Calculated properties

Calculations on the band of the Ge-H stretch of GeH bonded to three Si (one mode per cell) at the reacting site before the step H* + H* → H2(g) (at two bonded surface atoms (Si-H and Ge-H)) on Si(110)–H surface (supercell cross-section 1.3 nm²) with PBEsol yield a mean bond distance of the stretching bonds of 1.548 Å.